CHf2NTi2 (#119), 1/1 superlattice | LDA | ΔHf: -1.09 eV/atom